With HSE06 on r²SCAN+rVV10 geometries, we obtain for wurtzite MgO with 5 Be for Mg in 16 formula units (minimum-energy configuration among those examined, at zero applied stress) (remark: not checked against measurements; the rock-salt cell is probably only metastable; the wurtzite cell's phonons weren't tested) an energy relative to the rock-salt phase of -78.3 meV per formula unit.
Calculations on wurtzite MgO with 4 Be for Mg in 16 formula units (minimum-energy configuration among those examined, at zero applied stress) with LDA (remark: not checked against measurements; the wurtzite cell's phonons weren't tested) yield an energy relative to the rock-salt phase of -5.1 meV per formula unit.
With LDA, we obtain for wurtzite MgO (relaxed to zero stress) (remark: not checked against measurements; the wurtzite cell's phonons weren't tested) an energy relative to the rock-salt phase of 162.3 meV per formula unit.
Calculations on wurtzite MgO with 1 Be for Mg in 16 formula units (relaxed to zero stress) with LDA (remark: not checked against measurements; the wurtzite cell's phonons weren't tested) yield an energy relative to the rock-salt phase of 128.9 meV per formula unit.